Crystal & Space group & Theory & Result \\
\hline
LuBr2Cl & C2 & r2SCAN+rVV10 & effective hole mass for density of states calculations 2.2 m0; effective density of states in the valence band at 300 K 8.2e+19 cm^-3; energy separation between the two highest valence bands 0.13 eV \\
CaCo2Cl6 & C2/m & r2SCAN+U+rVV10 & effective hole mass for density of states calculations 5.8 m0; effective density of states in the valence band at 300 K 3.5e+20 cm^-3; splitting between the top valence band and the next same-spin band 0.00 eV \\
ZrB12H12 & C2/c & r2SCAN & effective hole mass for density of states calculations 2.3 m0; effective density of states in the valence band at 300 K 8.8e+19 cm^-3; splitting between the top valence band and the next same-spin band 0.86 eV \\
HTeO3 & Pna2_1 & r2SCAN+rVV10 & effective hole mass for density of states calculations 2.0 m0; effective density of states in the valence band at 300 K 7.1e+19 cm^-3; energy separation between the two highest valence bands 0.00 eV \\
FeCl2 & C2/m & r2SCAN+U+rVV10 & effective hole mass for density of states calculations 11 m0; effective density of states in the valence band at 300 K 9.3e+20 cm^-3; splitting between the top valence band and the next same-spin band 0.58 eV \\
C2H2BrN3Zn & P2_1/c & r2SCAN+rVV10 & effective hole mass for density of states calculations 11 m0; effective density of states in the valence band at 300 K 8.6e+20 cm^-3; energy separation between the two highest valence bands 0.00 eV \\
V2O5 (divanadium pentoxide) & P1 & r2SCAN+rVV10 & effective hole mass for density of states calculations 6.2 m0; effective density of states in the valence band at 300 K 3.9e+20 cm^-3; energy separation between the two highest valence bands 0.20 eV \\
LiTiCl4 & P2/m & r2SCAN+U+rVV10 & effective hole mass for density of states calculations 13 m0; effective density of states in the valence band at 300 K 1.2e+21 cm^-3; splitting between the top valence band and the next same-spin band 1.38 eV \\